| Formula | Symmetry | System | experiment | Theory | Remark | Result |
|---|---|---|---|---|---|---|
| Ta$_3$FePd | Cmme, #67 | - | - | DFT (r2SCAN) | - | D$_{calc}$ 14.48 g/cm³; mean NN distance 2.662 Å; unit-cell edge length a 4.573 Å; b 15.45 Å; lattice parameter c 9.155 Å; average Pd-site bond length (9 nearest neighbors) 2.752 Å |
| BaNbP2 | R-3m | - | - | DFT (r2SCAN) | - | D$_{calc}$ 5.371 g/cm³; mean NN distance 2.728 Å; unit-cell edge length a 3.799 Å; lattice parameter c 21.68 Å; average Nb-site bond length (6 nearest neighbors) 2.596 Å |
| Pt3AuAs8 | R-3 | - | - | DFT (r2SCAN) | - | D$_{calc}$ 10.26 g/cm³; mean NN distance 2.466 Å; unit-cell edge length a 8.566 Å; lattice parameter c 10.56 Å; average As-site bond length (4 nearest neighbors) 2.510 Å |
| Ti$_4$PtS$_{10}$ | C2/m, #12 | - | - | r²SCAN+rVV10 | - | D$_{calc}$ 4.058 g/cm³; mean NN distance 2.410 Å; unit-cell edge length a 29.27 Å; b 3.448 Å; lattice parameter c 5.736 Å; lattice parameter β (conventional cell) 90.57 deg |
| Fe$_3$NiS$_6$ | R$\bar{3}$, #148 | - | - | DFT (r2SCAN) | doubtful | D$_{calc}$ 4.312 g/cm³; mean NN distance 2.288 Å; unit-cell edge length a 5.816 Å; lattice parameter c 16.51 Å; average Fe-site bond length (6 nearest neighbors) 2.333 Å |
| calcium carbonate (CaCO$_3$) | R32, #155 | - | CaCO3 (calcite (Iceland spar), R-3c): density = 2.7 g/cm³ (290 K) | hybrid DFT (HSE06) | - | D$_{calc}$ 2.636 g/cm³; mean NN distance 1.504 Å; unit-cell edge length a 4.954 Å; lattice parameter c 8.901 Å; average Ca-site bond length (6 nearest neighbors) 2.381 Å |
| YNi$_4$Cd | F$\bar{4}$3m, #216 | -1% biaxial strain parallel to (001) | - | DFT (r2SCAN) | - | D$_{calc}$ 8.643 g/cm³; mean NN distance 2.565 Å; minimum distance from Y to its nearest neighbors 2.870 Å; longest Y–neighbour distance in the first coordination sphere 3.008 Å; (001) out-of-plane strain 0.972 % |
| PbZrSe$_3$ | Pm$\bar{3}$m, #221 | - | - | hybrid DFT (HSE06) | - | D$_{calc}$ 6.339 g/cm³; mean NN distance 2.813 Å; unit-cell edge length a 5.195 Å; average Se-site bond length (2 nearest neighbors) 2.598 Å |